DFT results

amorphous In-Zn oxide (In:Zn = 1:2), O atom (bonded to 2 In and 2 Zn; 3.70 Å from the defect) at an O vacancy (charge +2; the missing O was bonded to 1 In and 3 Zn; nearest metals In at 2.3 Å, Zn at 2.4 Å, Zn at 2.5 Å, Zn at 2.7 Å and Zn at 3.3 Å) by LAK on r2SCAN geometries (remark: such values missed their lab check; a learned potential made the glass) → ¹⁷O NMR quadrupolar coupling parameter C_Q 2.58 MHz
InGaZnO₄ in the amorphous phase, O atom (neighbours Zn at 1.89 Å (which has 4 O), Ga at 1.97 Å (4 O), In at 2.37 Å (6 O), In at 2.37 Å (6 O); 1.89 Å from the defect) at an O vacancy (charge 0; the missing O was bonded to 1 In and 2 Ga; nearest metals Ga at 1.6 Å, Ga at 1.8 Å, In at 2.3 Å, Zn at 2.9 Å and Zn at 3.0 Å) by LAK on r2SCAN geometries (remark: such values missed their lab check; a learned potential made the glass) → ¹⁷O NMR quadrupolar coupling parameter C_Q -2.27 MHz, EFG tensor asymmetry 0.70
a-InGaZnO (In:Ga:Zn = 2:2:1), O atom (bonded to 2 In and 2 Ga at 1.92 to 2.28 Å), defect-free, quenched sample 4 by HSE06 on r2SCAN geometries (remark: such values missed their lab check; a learned potential made the glass; the sign means little, as η is near 1) → ¹⁷O NMR quadrupolar coupling parameter C_Q 2.50 MHz
amorphous In-Ga-Zn oxide (In:Ga:Zn = 3:1:1), O atom (bonded to 2 In and 1 Zn; 3.41 Å from the defect) at interstitial H (charge +1; as a hydroxyl; nearest metals Ga at 2.5 Å, Zn at 2.6 Å, In at 2.7 Å, In at 2.9 Å and In at 3.1 Å) by HSE06 on r2SCAN geometries (remark: such values missed their lab check; a learned potential made the glass) → ¹⁷O NMR quadrupolar coupling parameter C_Q 4.87 MHz